Q: What does ωB97X-D3(BJ) give for the gas-phase protolysis Ti(N(CH3)2)3Cp + HI → Ti(N(CH3)2)2CpI + HN(CH3)2?
A: The ΔrS(298 K, 1 bar) is 16.5 J/(mol K) and the ZPE correction to ΔH_rxn is 18.9 kJ mol⁻¹.

Task: estimate the ωB97X-D3(BJ) result for the gas-phase reaction HfCpCl3 + SiH3NHSiH3 → Hf(N(SiH3)2)Cl3 + CpH (second reactant: a molecular model of an imide bridge; surface modeled: silicon nitride).
Answer: ΔrS(298 K, 1 bar) -5.5 J/(mol K)